First-principles data

* As4 S1 Sc4 Zn1 (space group R3m): DFT-LDA formation enthalpy -0.84 eV atom⁻¹
* Be1 Cu2 Ge1 Te4 (space group I-42m): DFT (PBEsol) (remark: without LO-TO splitting) highest optical phonon frequency at Γ 467 cm⁻¹
* Be2 Hg2 S3 Se1 (space group Pm): DFT (r2SCAN) electron effective mass 0.19 mₑ
* SnSi7C8 (space group F-43m): DFT (r2SCAN) hole eff. mass (directional harmonic avg.) 0.614 mₑ